Calculated properties

## non-crystalline In–Ga–Zn oxide with [In]:[Ga]:[Zn] = 3:1:2, Ga atom (bonded to 4 O; 2.82 Å from the defect) at interstitial H (charge -1; as a hydroxyl; nearest metals Zn at 2.3 Å, Ga at 2.4 Å, Zn at 2.7 Å, In at 2.8 Å and Ga at 2.8 Å)
LAK on r2SCAN geometries results
remark: such values missed their lab check; a learned potential made the glass; it may ionize in a larger cell; metals trap two of the electrons, and in HSE06 such forms are almost never as stable as charge +1; includes a lasting rearrangement of the glass; the sign means little, as η is near 1
quadrupole coupling C_Q of ⁷¹Ga: -10.8 MHz

## 4H-SiC (P63mc) with a substitutional Ge concentration of 3.0×10²¹/cm³ (6.25% of C lattice sites), periodic array of neutral dopants, site beside 4 Si (hexagonal), at the undoped r2SCAN lattice, site symmetry 3m, no spin-orbit coupling
HSE06 on r2SCAN geometries results
remark: not checked against measurements; another form is close in energy, and other methods may prefer it; the valence band edge is ill-defined
calculated mean energy of the lowest impurity band in the gap (above the valence band edge): 0.15 eV
calculated bottom of the lowest impurity band in the gap (above the valence band edge): -0.22 eV
calculated top of the lowest impurity band in the gap (above the valence band edge): 1.57 eV
filling of the lowest impurity band in the gap: 100 %
share on Ge of the lowest impurity band in the gap: 30 %
share on Ge's neighbors of the lowest impurity band in the gap: 22 %

## system of two uncharged Ag atoms in free space, lowest electronic state found, spin-unrestricted
scalar-relativistic MP2 results
remark: unlike r2SCAN's
net number of unpaired spins (1.1 Å apart): 4

## reaction H<sub>2</sub>O* + I* → HI* + OH* on the Mo(321) surface
harmonic transition-state theory on optB88-vdW//rev-vdW-DF2 results
remark: the same calculation in rev-vdW-DF2 missed its lab check on barriers
log10 of the forward rate constant in s⁻¹ (200 °C, per site at unit coverages): 4.0
log10 of the forward rate constant in s⁻¹ (300 °C, per site at unit coverages): 5.4
log10 of the forward rate constant in s⁻¹ (400 °C, per site at unit coverages): 6.3
log10 of the backward rate constant in s⁻¹ (300 °C, per site at unit coverages): 11.0

## perovskite SrTiO3 with 2 N for O and 1 O vacancy in 8 formula units, lowest arrangement found, stress-free, space group P1, pseudocubic axes a ≤ b ≤ c, single domain at 0 K and fixed strain
DFT-LDA results
remark: the same calculation in r2SCAN+rVV10 missed its lab check; functionals disagree on whether it's polar; the cell is polar, so this may be a frozen ferroelectric's response; omits the quantum motion that keeps real SrTiO3 non-polar
mean static permittivity: 151
static permittivity along a: 123
static permittivity along b: 193
static permittivity along c: 136

## +2 charge state of a peroxide created by self-trapping of holes in a-Ga-Zn-O (Ga-to-Zn ratio of 5 to 1), on atoms within a few Å of an O site at the top of the valence band, originally bonded to Ga at 1.83 Å, Ga at 1.84 Å, Zn at 2.01 Å
DD-PBE0 results
remark: a learned potential made the glass; not checked against measurements, and a related check on crystals missed; a single hole may be bound too weakly; one site in one model; a lower form of another sort isn't counted
effective correlation energy U: -1.92 eV

## rutile (TiO<sub>2</sub>), aluminum dopant on a titanium site next to an oxygen-site vacancy, charge 0, spin 1/2, about C1 symmetry, nucleus: Ti with 6 O at 1.86 to 2.04 Å, 2.8 Å from the atom with the most spin
r2SCAN on HSE06 geometries results
remark: hardly checked against measurements for such a metal; the orbital term is left out, and may be large; in a test radical the isotropic part was over 25% off the all-electron value
axial ⁴⁷Ti hyperfine coupling b (A∥ = a + 2b): 3.08 MHz

## non-crystalline In–Ga–Zn oxide with [In]:[Ga]:[Zn] = 4:2:3, O atom (bonded to 2 In, 1 Ga and 1 Zn; 3.15 Å from the defect) at an O vacancy (charge +2; the missing O was bonded to 1 In, 1 Ga and 2 Zn; nearest metals Zn at 2.3 Å, Zn at 2.3 Å, Ga at 2.9 Å, Ga at 3.2 Å and In at 3.7 Å)
r2SCAN meta-GGA results
remark: not checked against measurements; a learned potential made the glass; includes a lasting rearrangement of the glass; without the cell's charged background, about 0.2 eV higher per unit of positive charge; with the core hole its sign may differ
initial-state O 1s binding-energy shift (relative to its element's mean in the defect-free film): 0.73 eV
initial-state O 1s binding-energy shift (relative to the same atom without the defect): 0.07 eV

## elementary step cyclo[CH<sub>2</sub>CH<sub>2</sub>CH<sub>2</sub>CH<sub>2</sub>CH<sub>2</sub>CH]* → cyclo[CH<sub>2</sub>CH<sub>2</sub>CH<sub>2</sub>CH<sub>2</sub>CHCH]* + H* on the Ru(0001) surface
r2SCAN+rVV10//rev-vdW-DF2 results
remark: the same calculation in rev-vdW-DF2 missed its lab check
activation barrier from the adsorbed reactant: 0.27 eV

## β-Si<sub>3</sub>N<sub>4</sub>(0001) surface terminated with 6.0 NH<sub>2</sub> and 6.0 NH per nm², band of the rock of NH2 bonded to Si (the highest in wavenumber of 3 such; one mode per cell) at the reacting site after the step N-H* + Hf(NEtMe)4 → N-Hf(NEtMe)3* + HNEtMe, 1.5 nm² cell
r2SCAN+rVV10 results
remark: the product may have lower forms
share of the named motion in the band: 52 %

## the gas-phase reaction Al(CH3CH2CH2CH2)(CH3)2 → Al(C2H4)(CH3)2 + C2H5
ωB97M-V//PBE0-D3(BJ) results
remark: not checked against measurements
reaction enthalpy at 298 K: 315.4 kJ/mol

## non-crystalline In–Ga–Zn oxide with [In]:[Ga]:[Zn] = 3:1:1, Zn atom (bonded to 4 O at 1.92 to 2.11 Å), defect-free, quenched sample 3
LAK on r2SCAN geometries results
remark: such values missed their lab check; a learned potential made the glass
quadrupole coupling C_Q of ⁶⁷Zn: -30.9 MHz

## non-crystalline In–Ga–Zn oxide with [In]:[Ga]:[Zn] = 5:1:3, In atom (bonded to 5 O; 3.37 Å from the defect) at interstitial H (charge +1; as a hydroxyl; nearest metals Zn at 2.4 Å, In at 2.5 Å, In at 2.8 Å, In at 3.0 Å and In at 3.1 Å)
HSE06 on r2SCAN geometries results
remark: such values missed their lab check, which had only other elements; a learned potential made the glass
quadrupole coupling C_Q of ¹¹⁵In: 415 MHz

## gas-phase reaction GeMe3(iBu) → GeHMe3 + Me2C=CH2
PBE0-D3(BJ) results
magnitude of the transition state's imaginary frequency: 830 cm-1
C-H distance in the transition state (breaking bond): 1.742 Å
Ge-C distance in the transition state (breaking bond): 2.354 Å
Ge-H distance in the transition state (forming bond): 1.759 Å

## Co(CH3NC(CH2)NCH3)(Me-amd) adsorbed on Si-terminated CoSi2(111), Me-amd: N,N'-dimethylacetamidinate
RPBE//rev-vdW-DF2 results
remark: the same calculation in rev-vdW-DF2 missed its lab check
formation energy (against Co(s), CH4(g), NH3(g) and H2(g)): 10.78 eV

## non-crystalline Al<sub>2</sub>O<sub>3</sub>, reaction Al-O + CH3OH → Al-OCH3 + H-O of one molecule with one Al-O bond, at one 1.81 Å bond picked as typical, with the attacked Al bonded to 4 O, and the leaving O to 4 Al at angles of 105°, 106° and 109° to the bond
r2SCAN+rVV10 results
remark: barely checked against measurements; a learned potential made the glass; other bonds change too; probably about 0.2 eV too low, to judge by coupled cluster on molecules; the search is unsure in glasses with a metal; includes a lasting rearrangement of the glass; a higher saddle may lie on the way
transition-state energy (relative to the free gas and the empty glass): 5.05 eV